When Mn_Ti (site 1 of 2) in Ti₂Ir₂Co₂GaAl (space group P-4m2) (1 in 8) is calculated with r2SCAN meta-GGA, the lattice constant a is 4.235 Å, the lattice constant c is 5.977 Å, the mean distance from the doped site to its 8 nearest neighbours is 2.592 Å and the change in volume per atom is -0.527 %. When Sb substituting for Sn (site 3 of 3) in Cu4Sn3Bi (space group Pmm2) (16.7% Sb) is calculated with r2SCAN meta-GGA, the lattice constant a is 4.201 Å, the lattice constant b is 5.068 Å, the lattice constant c is 7.296 Å, the mean distance from the doped site to its 6 nearest neighbours is 2.693 Å and the change in volume per atom is 0.366 %. We ran r2SCAN meta-GGA on Hf substituting for Zr in SrZrTeO6 (space group P312) (1 in 6) and found that its lattice constant a is 5.408 Å, its lattice constant c is 5.278 Å, its mean distance from the doped site to its 6 nearest neighbours is 2.089 Å and its change in volume per atom is -0.120 %. We ran DFT (PBEsol) on Sn_V in paramontroseite vanadium(IV) oxide (1 in 8) and found that its lattice constant a is 9.370 Å, its lattice constant b is 2.882 Å, its lattice constant c is 4.845 Å, its mean distance from the doped site to its 6 nearest neighbours is 2.045 Å and its change in volume per atom is 4.679 %. When Nb₄Ru₅Ni (space group C2/m) is calculated with r2SCAN meta-GGA, the lattice constant a is 14.30 Å, the lattice constant b is 4.220 Å, the lattice constant c is 5.339 Å, the density is 10.27 g/cm³, the mean distance to the nearest neighbour is 2.611 Å and the β of the conventional cell is 110.1 °. We ran rVV10 on Pd substituting for Sn (6-fold site) in Sn3O4 (space group P21/c) (1 in 12) and found that its lattice constant a is 8.287 Å, its lattice constant b is 4.946 Å, its lattice constant c is 5.825 Å, its mean distance from the doped site to its 6 nearest neighbours is 2.055 Å and its change in volume per atom is -1.298 %. When Pd_Al in aluminium diboride (space group P6/mmm) (1 in 24) is calculated with r2SCAN meta-GGA, the lattice constant a is 2.999 Å, the lattice constant c is 3.272 Å, the mean distance from the doped site to its 12 nearest neighbours is 2.436 Å and the change in volume per atom is 0.470 %. We ran r2SCAN meta-GGA on Ti₄AuSbN₂ (space group P-6m2) and found that its lattice constant a is 3.131 Å and its lattice constant c is 13.12 Å. We ran r²SCAN+rVV10 on Zr substituting for W in 2H-WTe2 (space group P63/mmc) (1 in 8) and found that its lattice constant a is 3.578 Å, its lattice constant c is 14.14 Å, its mean distance from the doped site to its 6 nearest neighbours is 2.840 Å and its change in volume per atom is 1.696 %. When Pb substituting for Ga (4-fold site) in Y2Pt4Ga3Si (space group C222) (1 in 9) is calculated with r2SCAN meta-GGA, the lattice constant a is 5.888 Å, the lattice constant b is 5.896 Å, the lattice constant c is 10.59 Å, the mean distance from the doped site to its 4 nearest neighbours is 2.650 Å and the change in volume per atom is 2.241 %. We ran r2SCAN meta-GGA on Mo_Nb in CaNb₂Ru₃ (space group P4/mmm) (1 in 8) and found that its lattice constant a is 3.175 Å, its lattice constant c is 10.23 Å, its mean distance from the doped site to its 8 nearest neighbours is 2.684 Å and its change in volume per atom is -0.213 %. When Bi substituting for Sb in Ca2Sb2O7 (space group Fd-3m) (1 in 8) is calculated with r2SCAN meta-GGA, the lattice constant a is 10.39 Å, the mean distance from the doped site to its 6 nearest neighbours is 2.081 Å and the change in volume per atom is 1.495 %.